Calculated properties

Calculations on Ba4Bi2O [I4mm] with the RPA on the bulk modulus (on r²SCAN's orbitals) yield a bulk modulus K calculated within the RPA of 35 GPa.

With the RPA on the bulk modulus (on r²SCAN's orbitals), we obtain for MgIn₂GeN₄ [I4̄2m] a bulk modulus K calculated within the RPA of 148 GPa.

With the RPA on the bulk modulus (on r²SCAN's orbitals), we obtain for MoRe₄C₃ [P6̄m2] a bulk modulus K calculated within the RPA of 394 GPa.

With the RPA on the bulk modulus (on r²SCAN's orbitals), we obtain for Zr2NbN3 [R3m] a bulk modulus K calculated within the RPA of 281 GPa.

With the RPA on the bulk modulus (on r²SCAN's orbitals), we obtain for Zn2InAsN4 [I-42m] a bulk modulus K calculated within the RPA of 161 GPa.

Calculations on Ti4VCo2B12 [Immm] with the RPA on the bulk modulus (on r²SCAN's orbitals) yield a bulk modulus K calculated within the RPA of 262 GPa.